Calculated properties

At the PBEsol level, Fe3Co2Ni [Cmmm] shows a density of states within about 0.2 eV of the Fermi level of 1.055 states/eV per atom, a spin polarisation near the Fermi level of -72.75 % and a largest spin moment on one atom of 2.740 μB.